First-principles data

1. B₃Ga₂P₅ [Imm2]: r²SCAN computed bandgap energy 0.41 eV
2. Ga₂InN₃ [I-4m2], -1.5% uniaxial strain along [001]: r²SCAN computed bandgap energy 1.07 eV
3. Bi₂In₂OS₅ [P1], -0.75% biaxial strain in the (010) plane: HSE computed bandgap energy 1.94 eV
4. Ta2NbWCu2 [Cmmm], on the lattice of Ta2NbWRu2: rev-vdW-DF2 computed bandgap energy 0.00 eV